First-principles data

| Crystal | Symmetry | Case | Method | Remark | Result |
|---|---|---|---|---|---|
| alpha-Al2O3 | - | C replacing O neighboring Ca replacing Al, charge 0, spin 1/2, about C1 symmetry, nucleus: Al with 5 O at 1.85 to 1.99 Å and 1 C at 2.14 Å, 2.14 Å from the atom with the most spin | r2SCAN on HSE06 geometries | this charge is never the stable one; the isotropic part lacks core polarization | isotropic hyperfine parameter a for ²⁷Al 62.8 MHz; ²⁷Al dipolar hyperfine coupling b (A∥ = a_iso + 2b) 7.60 MHz |
| a-In–Ga–Zn–O with cation ratio In:Ga:Zn = 2:1:2 | - | Zn atom (bonded to 4 O at 1.93 to 2.02 Å), pristine structure from quench run 6 | HSE06 on r2SCAN geometries | such values missed their lab check; a learned potential made the glass | ⁶⁷Zn quadrupolar coupling constant C_Q 16.8 MHz |
| symmetric Σ17 (530)[001] tilt boundary in bcc Mo with Mn atoms at the interface | - | on Mo sites, solute coverage 3.46 atoms/nm² | PBEsol + Landauer transport | the same calculation in r2SCAN missed its lab check on pure metals' clean boundaries; what a magnetic solute adds depends strongly on the functional; the functionals differ on the solute's moment; may not be converged; its magnetic state is unsure | solute contribution to the specific grain boundary resistance -0.058 fΩ m²; RA 0.754 fΩ m²; average electron reflection coefficient 48.3 %; Landauer conductance divided by cross-sectional area 0.6403 ×10¹⁵ S/m² |
| niobium silicide NbSi2 | P6_222 | vacancy-mediated Pd diffusion, substitutional on the Si site, paired with V_Si | optB86b-vdW on r2SCAN geometries | not checked against measurements | Eb(solute–vacancy), with Eb > 0 for attraction 0.26 eV |